A (111)-oriented slab of YbTl3 (roughly 8 Å in thickness, outermost Tl sites occupied by Pb) was studied in HSEsol (remark: doubtful), where its density of states within about 0.2 eV of the Fermi level equals 0.550 states/eV per atom.
Na2CdBr3Cl in Amm2, no. 38 was studied in HSE06 (remark: doubtful: it includes the strain energy of another functional's geometry), where its energy of mixing from Na2CdBr4 and Na2CdCl4 in the Cmmm structure equals 5.399 meV/atom.
Within PBEsol, a (111) slab of Pd6Zn2B in Fm-3m, no. 225 (film thickness 13.7 Å) is found to have a density of states within about 0.2 eV of the Fermi level of 0.301 states/eV per atom.
A Bi atom occupying a Se lattice site in BaAg2SiSe2Te2 in C2, no. 5 (on 1 of 8 sublattice sites) was studied in optB88-vdW (remark: doubtful: it includes the strain energy of another functional's geometry), where its substitution energy equals 2.06 eV.
Within r2SCAN, an Al atom occupying a Ga lattice site in La2Ni3Ga2 in P21/m, no. 11 (on 1 of 8 sublattice sites) is found to have a substitution energy of 0.05 eV.
Within r2SCAN, MnFe6Al5 in Cmmm, no. 65 (remark: doubtful: it relaxed to a cell whose proportions differ from the given one's by over 8%; without LO-TO splitting) is found to have a top optical phonon of 404 cm-1.
Within PBEsol+DMFT, Sr2Ni2GeSi in P4mm is found to have a largest lasting moment of a d shell in the paramagnet of 0.063 μB, a largest instantaneous moment of a d shell of 0.981 μB and a mass enhancement of the quasiparticles of 1.132.
Within PBEsol, the neutral Al vacancy (site 3 of 8) in TiMo2Al8 in Cm, no. 8 (33-atom host supercell, chemical potentials taken from the elemental phases) is found to have a defect formation energy of 1.94 eV.